## CaGaSiH(11-20) (P3m1)
r2SCAN+rVV10 results
γ_surf: 1.09 J/m^2

## Ca3AsCl3 (Pm-3m)
r2SCAN+rVV10 results
mass density: 2.68 g/cc
formation energy ΔE_cp relative to the most competing phases: -26 meV/atom
E_coh per atom: 4.31 eV atom⁻¹

## RuBe2Si (Fm-3m)
DFT (r2SCAN) results
enthalpy of formation: -0.02 eV atom⁻¹

## MgZnSe2 (P-4m2)
r2SCAN+rVV10 results
mass density: 4.41 g/cc
E_coh per atom: 3.19 eV atom⁻¹

## BaDy2NiO5 (Immm)
DFT (r2SCAN) results
average surface energy of the equilibrium crystal shape: 1.18 J/m^2
equilibrium crystal shape (ECS) flatness: 1
formation energy of a 5-nanometer particle: -2.958 eV atom⁻¹

## Hg2CrO5 (C2/m)
DFT (r2SCAN) results
mass density: 6.62 g/cc
E_coh per atom: 3.42 eV atom⁻¹

## BOF (Pca21)
mTASK results
calculated E_g^dir − E_g (mTASK): 0.00 eV

## η2-CuAl (C2/m)
DFT (r2SCAN) results
enthalpy of formation: -0.24 eV atom⁻¹
observed: formation enthalpy -9.5 kcal/mol (298 K)

## FeB-type YCu (Pnma), (101) surface
DFT (r2SCAN) results
work function φ: 2.72 eV

## Ir3In3B(11-20) (P-62m)
PET-MAD, on a structure that it relaxed and DFT didn't results
MLIP adsorption energy E_ads of H at the MLIP-relaxed geometry: -0.64 eV
MLIP adsorption energy E_ads of S at the MLIP-relaxed geometry: -1.48 eV
ΔE_ads(H*) − ΔE_ads(S*) (MLFF energies, MLFF-optimised structures): 0.84 eV

## CdTh(AsO4)2 (I-4m2)
r2SCAN+rVV10 results
volume: 13.7 Å3/atom

## YbCuBi (P6_3mc)
r2SCAN+rVV10 results
volume: 22.6 Å3/atom

## BDMAS (bis(dimethylamino)silane) at 150 °C
B3LYP-D3(BJ) energies with OrbMol vibrations in transition-state theory results
log₁₀ S (selectivity for oxide): 8.23

## face-centered cubic Th(110)
DFT-PBE results
work function φ: 3.06 eV
observed: Th (Fm-3m): work function 3.4 eV (Richardson-Dushman fit, thermionic emission)

## AlIn3PAs3 on AlGaAsSb at +1.2% strain, cation first
PBE results
remark: positive if it keeps its carrier in the second material
VB offset: 0.434 eV
conduction-band offset ΔE_c: -0.211 eV

## HfCoSn (F-43m)
DFT (r2SCAN) results
volume: 18.9 Å3/atom

## Th2Rh2In(201) (P4/mbm)
RPBE results
RPBE-calculated carbon adsorption energy ΔE_C*: 2.55 eV

## Ba6Nb2O11 (Cm)
hybrid DFT (HSE06) results
calculated minimum direct band gap: 4.61 eV

## H|Ge2|Br at +0.18% strain with 21×10¹² electrons per cm²
DFT (r2SCAN) results
Stark shift of the band gap: -47 meV
applied gate voltage: 2.81 V
CET: 1.88 nm

## rocksalt VC (Fm-3m)
DFT (r2SCAN) results
mass density: 5.87 g/cc
formation energy ΔE_cp relative to the most competing phases: 72 meV/atom
E_coh per atom: 6.68 eV atom⁻¹
D(E_F): 0.54 per eV per atom
observed: density 5.77 g/cm³ (specific gravity), cohesive energy 6.93 eV per atom (NaCl type)

## LiOsP (P4/nmm), (001) surface
r2SCAN+rVV10 results
work function φ: 2.68 eV

## PdSnF8 (C2/m)
rev-vdW-DF2 results
magnetic moment per atom: 0.00 μB per atom

## RbPbBiF6 (P-6)
DFT (r2SCAN) results
calculated band gap: 4.95 eV

## zincblende BeSe(110)
r2SCAN+rVV10 results
γ_surf: 0.72 J/m^2